Computed values

Q: What does r2SCAN meta-GGA give for BiOsO4 (space group P-1, No. 2)?
A: The shear modulus G is 67 GPa and the Young's modulus is 173 GPa.

Task: estimate the r2SCAN meta-GGA result for Ba2NiAs2 (space group Ccce).
Answer: enthalpy of formation -1.00 eV/atom